Calculated properties

According to HISS, N_O accompanied by added F near the interface of an a-SiO2 layer on a-InGaZnO4 (model #2) (3.5 Å into the a-InGaZnO4 from interface 1) (remark: one site in one model; a metastable level in HSE06; the glass itself may hold the carrier; includes a wider rearrangement of the stack; its depth differs with its charge; the same calculation in HSE06 missed its lab check) has a (0/-1) charge transition level above the VBM of amorphous InGaZnO4 of 2.62 eV. At the r2SCAN level, oxygen interstitial close to the amorphous Al2O3/amorphous InGaZnO4 interface (host a-Al2O3, depth from interface 2: 0.9 Å, bonded neighbors: 2 O at q = +2, 3 Al at q = -2) (remark: one site in one model; a metastable level in HSE06; the glass itself may hold the carrier; the same calculation in HSE06 missed its lab check) shows a (-1/-2) charge transition level above the VBM of amorphous InGaZnO4 of 1.07 eV.